Simulation summary

| formula | theory | Δz of Ag from the topmost clean-surface atoms (positive outward) [angstrom] | Δr(Ag) relative to the lattice site [angstrom] | closest silver–aluminum contact distance [angstrom] | closest silver–nickel contact distance [angstrom] | Ag Bader charge [e] | maximum host-atom displacement [angstrom] |
|---|---|---|---|---|---|---|---|
| Ag in place of one Ni atom 4.2 Å below the Al/Ni-terminated NiAl(110) surface | rev-vdW-DF2 | -4.11 | 0.05 | 2.58 | 2.85 | -1.51 | 0.17 |